Computed values

According to HSE06, the zinc-zinc pair (Zn(Si)–Zn(Si)) in c-Si (total magnetization (μB): 1 for q = -1, 0 for q = -2) (remark: such energies were too low in their lab check) has a vertical emission energy for radiative electron capture at charge state -1 of 0.51 eV, a vertical optical transition energy for electron ionization at q = -2 of 0.61 eV, a vertical luminescence energy for valence-band hole capture, initial defect charge -2 of 0.53 eV and a vertical photoionization energy for hole emission from charge state -1 of 0.63 eV.
At the r2SCAN level, the hydrogen-oxygen pair (H(i)–O(i)) in beta-Ga2O3 (space group #12) (total magnetization (μB): 1 for q = +2, 0 for q = +1) (remark: the pair isn't bound at some charges; such energies were too low in their lab check) shows a vertical emission energy for radiative electron capture at charge state +2 of 1.42 eV.
According to HISS, a cobalt-on-indium substitution (Co(In)) in bixbyite In2O3 (6-fold O-coordinated In site, mean distance 2.18 Å, total magnetic moment 4 μB for q = 0 and 3 μB for q = -1) (remark: such values missed their lab check) has a vertical emission energy for radiative electron capture at charge state 0 of 0.35 eV and a vertical optical transition energy for electron ionization at q = -1 of 2.37 eV.
At the DD-r²SCAN level, the sulfur-vacancy pair (S(C)–V(Si)) in 4H-CSi (on a hexagonal C lattice site and a quasi-cubic Si lattice site, total spin moment 1 μB in the -1 charge state and 0 μB in the -2 charge state) (remark: such values missed their lab check) shows a vertical emission energy for radiative electron capture at charge state -1 of 0.64 eV, a vertical optical transition energy for electron ionization at q = -2 of 1.48 eV, a vertical luminescence energy for valence-band hole capture, initial defect charge -2 of 2.02 eV and a vertical photoionization energy for hole emission from charge state -1 of 2.86 eV.
At the r2SCAN level, the carbon-vacancy pair (C(Si)–V(O)) in alpha-quartz O2Si (space group #154) (net spin moment: 1 μB for charge +1, 0 μB for charge 0, metastable defect configuration for charge +1) (remark: one charge is never the lowest (negative U); such energies were too low in their lab check) shows a vertical emission energy for radiative electron capture at charge state +1 of 1.23 eV and a vertical photoionization energy for hole emission from charge state +1 of 5.38 eV.
According to HISS, Ge on Y's site in cubic Y2O3 (space group Ia-3) (on the Y site with 6 O neighbours at a mean 2.28 Å, net spin 0 μB at charge -1 and 1 μB at charge -2, in a metastable form at charge -1) (remark: the host also self-traps holes; such values missed their lab check) has a vertical luminescence energy for valence-band hole capture, initial defect charge -2 of 3.97 eV.
At the HSE06 level, the carbon-lanthanum pair (C(O)–La(Hf)) in baddeleyite-type HfO2 (O site with 3 Hf ligands, mean bond length 2.08 Å, net spin moment 1 μB when the charge is +2 and 2 μB when it is +1, metastable geometry at charge +2) (remark: it has rearranged away from the named sites; one charge is never the lowest (negative U); the host also self-traps holes; such energies were too low in their lab check) shows a vertical luminescence energy for valence-band hole capture, initial defect charge +1 of 1.01 eV and a vertical photoionization energy for hole emission from charge state +2 of 3.87 eV.
At the HISS level, a copper-on-gallium substitution (Cu(Ga)) in zinc blende AsGa (space group #216) (total magnetization (μB): 2 for q = 0, 1 for q = -1) (remark: such values missed their lab check) shows a vertical emission energy for radiative electron capture at charge state 0 of 1.38 eV, a vertical optical transition energy for electron ionization at q = -1 of 1.57 eV, a vertical luminescence energy for valence-band hole capture, initial defect charge -1 of 0.14 eV and a vertical photoionization energy for hole emission from charge state 0 of 0.34 eV.
According to r2SCAN, Pt on Zr's site in monoclinic ZrO2 (space group P21/c) (net spin 0 μB at charge 0 and 1 μB at charge -1) (remark: one charge is never the lowest (negative U); such energies were too low in their lab check) has a vertical emission energy for radiative electron capture at charge state 0 of 0.27 eV and a vertical optical transition energy for electron ionization at q = -1 of 2.77 eV.
According to HSE06, the nitrogen-tin pair (N(O)–Sn(Ga)) in GaInO4Zn (space group #10) (ordered-cation cell, O site, neighbours 2 Ga + 2 Zn, d_avg = 2.03 Å, M = 1 μB (q = +1), M = 0 μB (q = 0), metastable at q = 0) (remark: such energies were too low in their lab check) has a vertical emission energy for radiative electron capture at charge state +1 of 0.50 eV, a vertical optical transition energy for electron ionization at q = 0 of 2.61 eV, a vertical luminescence energy for valence-band hole capture, initial defect charge 0 of 0.41 eV and a vertical photoionization energy for hole emission from charge state +1 of 2.52 eV.
At the HSE06 level, an antimony-on-silicon substitution (Sb(Si)) in N2OSi2 (space group #36) (total magnetization (μB): 1 for q = 0, 0 for q = -1) (remark: such energies were too low in their lab check) shows a vertical emission energy for radiative electron capture at charge state 0 of 1.96 eV, a vertical optical transition energy for electron ionization at q = -1 of 4.57 eV, a vertical luminescence energy for valence-band hole capture, initial defect charge -1 of 2.02 eV and a vertical photoionization energy for hole emission from charge state 0 of 4.64 eV.
According to HISS, the boron-carbon pair (B(Si)–C(N)) in beta-N4Si3 (3-fold Si-coordinated N site, mean distance 1.73 Å, total magnetic moment 0 μB for q = 0 and 1 μB for q = -1) (remark: such values missed their lab check) has a vertical emission energy for radiative electron capture at charge state 0 of 0.78 eV, a vertical optical transition energy for electron ionization at q = -1 of 5.57 eV, a vertical luminescence energy for valence-band hole capture, initial defect charge -1 of 1.06 eV and a vertical photoionization energy for hole emission from charge state 0 of 5.85 eV.
At the DD-r²SCAN level, a nitrogen-on-oxygen substitution (N(O)) in theta-Al2O3 (O site with 3 Al ligands, mean bond length 1.83 Å, net spin moment 1 μB when the charge is +2 and 0 μB when it is +1, metastable geometry at charge +1) (remark: such values missed their lab check) shows a vertical emission energy for radiative electron capture at charge state +2 of 3.88 eV, a vertical optical transition energy for electron ionization at q = +1 of 7.95 eV, a vertical luminescence energy for valence-band hole capture, initial defect charge +1 of 0.70 eV and a vertical photoionization energy for hole emission from charge state +2 of 4.77 eV.
At the DD-r²SCAN level, the silicon-vacancy pair (Si(Al)–V(N)) in wurtzite AlN (total magnetization (μB): 0 for q = +2, 1 for q = +1) (remark: the pair isn't bound at some charges; such values missed their lab check) shows a vertical emission energy for radiative electron capture at charge state +2 of 2.03 eV, a vertical optical transition energy for electron ionization at q = +1 of 3.95 eV, a vertical luminescence energy for valence-band hole capture, initial defect charge +1 of 2.70 eV and a vertical photoionization energy for hole emission from charge state +2 of 4.62 eV.
At the HSE06 level, a gold-on-titanium substitution (Au(Ti)) in rutile (O2Ti) (net spin moment: 1 μB for charge -2, 0 μB for charge -3, metastable defect configuration for charge -2) (remark: depends on the cell's size; the host also self-traps holes; a lower state was found; such energies were too low in their lab check) shows a vertical luminescence energy for valence-band hole capture, initial defect charge -3 of 1.76 eV and a vertical photoionization energy for hole emission from charge state -2 of 3.21 eV.
At the HSE06 level, a carbon-on-oxygen substitution (C(O)) in A-type La2O3 (net spin moment: 0 μB for charge +6, 1 μB for charge +5, metastable defect configuration for charge +6) (remark: one charge is never the lowest (negative U); an unsure charge correction; the host also self-traps holes; such energies were too low in their lab check) shows a vertical luminescence energy for valence-band hole capture, initial defect charge +5 of 0.70 eV and a vertical photoionization energy for hole emission from charge state +6 of 4.45 eV.
According to r2SCAN, a scandium-on-tin substitution (Sc(Sn)) in rutile O2Sn (space group #136) (total magnetization (μB): 1 for q = 0, 0 for q = -1) (remark: depends on the cell's size; such energies were too low in their lab check) has a vertical emission energy for radiative electron capture at charge state 0 of 1.37 eV and a vertical photoionization energy for hole emission from charge state 0 of 0.41 eV.
At the r2SCAN level, a substitutional gold dopant (Au(C)) in diamond (C) (total magnetization (μB): 1 for q = +2, 2 for q = +1) (remark: the spin is unsure; such energies were too low in their lab check) shows a vertical emission energy for radiative electron capture at charge state +2 of 3.94 eV and a vertical photoionization energy for hole emission from charge state +2 of 0.42 eV.
At the r2SCAN level, a fluorine-on-oxygen substitution (F(O)) in ordered Hf0.5Zr0.5O2 (space group #7) (O site, CN = 1 Hf + 2 Zr, ⟨d⟩ = 2.11 Å, M = 1 μB (q = 0) and 0 μB (q = -1)) (remark: one charge would lose its carrier to a band; the host also self-traps holes; such energies were too low in their lab check) shows a vertical luminescence energy for valence-band hole capture, initial defect charge -1 of 3.34 eV.
At the r2SCAN level, an aluminum vacancy (V(Al)) in zinc blende AlAs (total magnetization (μB): 1 for q = -2, 0 for q = -3) (remark: such energies were too low in their lab check) shows a vertical emission energy for radiative electron capture at charge state -2 of 0.33 eV and a vertical photoionization energy for hole emission from charge state -2 of 1.48 eV.
According to HISS, a cobalt-on-magnesium substitution (Co(Mg)) in rock salt MgO (total magnetization (μB): 3 for q = 0, 2 for q = -1) (remark: such values missed their lab check) has a vertical emission energy for radiative electron capture at charge state 0 of 0.82 eV, a vertical optical transition energy for electron ionization at q = -1 of 3.39 eV, a vertical luminescence energy for valence-band hole capture, initial defect charge -1 of 4.42 eV and a vertical photoionization energy for hole emission from charge state 0 of 6.99 eV.
According to HISS, Li on Be's site in wurtzite BeO (space group P63mc) (net spin 1 μB at charge 0 and 0 μB at charge -1) (remark: such values missed their lab check) has a vertical emission energy for radiative electron capture at charge state 0 of 7.71 eV and a vertical photoionization energy for hole emission from charge state 0 of 3.13 eV.
According to r2SCAN, the oxygen-vacancy pair (O(N)–V(Ga)) in alpha-GaN (total magnetization (μB): 2 for q = 0, 1 for q = -1) (remark: the spin is unsure; such energies were too low in their lab check) has a vertical emission energy for radiative electron capture at charge state 0 of 1.02 eV, a vertical optical transition energy for electron ionization at q = -1 of 1.75 eV, a vertical luminescence energy for valence-band hole capture, initial defect charge -1 of 0.62 eV and a vertical photoionization energy for hole emission from charge state 0 of 1.35 eV.
At the HISS level, C on S's site in 2H-MoS2 (space group P63/mmc) (net spin 0 μB at charge 0 and 1 μB at charge -1) (remark: such values missed their lab check) shows a vertical emission energy for radiative electron capture at charge state 0 of 0.25 eV, a vertical optical transition energy for electron ionization at q = -1 of 0.91 eV, a vertical luminescence energy for valence-band hole capture, initial defect charge -1 of 0.42 eV and a vertical photoionization energy for hole emission from charge state 0 of 1.07 eV.